Simulation summary

Calculations on Y3LuPt4Sb4 [P-43m, No. 215] with optB88-vdW (remark: doubtful: it includes the strain energy of another functional's geometry) yield an enthalpy of mixing ΔH_mix from the F-43m end members YPtSb and LuPtSb of 0.951 meV per atom.